BePd44Fe14B [Pm] by r2SCAN -> density 10.61 g cm⁻³, decomposition energy ΔEd (compound minus competing phases) 46 meV atom⁻¹, cohesion energy 4.40 eV atom⁻¹, density of states at the Fermi level 0.42 per eV per atom
CsSr2Ir2Si7 [Cmcm] by r2SCAN -> γ (most stable face and termination) 0.04 J/m², work function of the most stable termination of the lowest-energy surface 1.35 eV
MgGe3O7 [P-1], (-121) facet by r2SCAN -> surface energy σ 1.04 J/m²
Hg3Nb13N12 [P-6m2], (0001) surface by RPBE -> RPBE-calculated oxygen adsorption energy ΔE_O* 2.32 eV